r2SCAN run on zinc-blende Si0.5Ge0.5 (#216), (P_Ge–V_Si) defect complex, an ordered alloy, charge +1, C3v symmetry, atom: the defect's P, with 3 Si as neighbours finished: single-atom spring constant k_max along the stiffest direction with all other atoms clamped = 12.3 eV/Å², self-force constant along the middle principal axis with the rest of the lattice frozen = 12.3 eV/Å², self-force constant along the softest principal axis with the rest of the lattice frozen = 5.12 eV/Å²
r2SCAN run on 4H-silicon carbide, (Sc_Si–C_i) defect complex, 4H polytype, charge 0, Cs symmetry, atom: the defect's C, with 1 C, 1 Si and 1 Sc as neighbours finished: single-atom spring constant k_max along the stiffest direction with all other atoms clamped = 73.2 eV/Å², self-force constant along the middle principal axis with the rest of the lattice frozen = 16.2 eV/Å², self-force constant along the softest principal axis with the rest of the lattice frozen = 7.33 eV/Å²
r2SCAN run on wurtzite AlN (P63mc), Si on Al's site next to a vacancy of Al, charge +1, C1 symmetry, atom: the defect's Si, with 4 N as neighbours (remark: the ground state's spin is unsure) finished: single-atom spring constant k_max along the stiffest direction with all other atoms clamped = 33.2 eV/Å², self-force constant along the middle principal axis with the rest of the lattice frozen = 29.7 eV/Å², self-force constant along the softest principal axis with the rest of the lattice frozen = 28.0 eV/Å²
r2SCAN run on theta-aluminum oxide, (Mg_Al–H_i) defect complex, charge 0, C1 symmetry, atom: the defect's H, with 1 O as neighbours finished: single-atom spring constant k_max along the stiffest direction with all other atoms clamped = 38.0 eV/Å², self-force constant along the middle principal axis with the rest of the lattice frozen = 5.37 eV/Å², self-force constant along the softest principal axis with the rest of the lattice frozen = 1.80 eV/Å², ΔZPE (H − D, harmonic approximation) = 90 meV